tetragonal Ba2IrH5 in P4/nmm
functional: r2SCAN meta-GGA
energy of formation: -0.67 eV per atom

tetragonal CaAuSi3 in I4mm
functional: r2SCAN meta-GGA
energy of formation: -0.33 eV per atom

orthorhombic LaAlN2 in Pbca
functional: HSE06 hybrid DFT
energy of formation: -1.27 eV per atom

LaWB4 in Pbam
functional: DFT (PBEsol)
energy of formation: -0.50 eV per atom